CaNb2O6(100) (Pbcn) covered by Ar(110) (Fm-3m), lattice match 4; r2SCAN+rVV10 with HSE06 band edges; valence band discontinuity ΔE_v (positive if higher in the film): -6.02 eV; conduction band discontinuity ΔE_c (positive if higher in the film): -0.898 eV
BaSe(100) (Fm-3m) covered by In2Si2O7(010) (C2/m); r2SCAN+rVV10 with HSE06 band edges; valence band discontinuity ΔE_v (positive if higher in the film): -2.41 eV; conduction band discontinuity ΔE_c (positive if higher in the film): -0.299 eV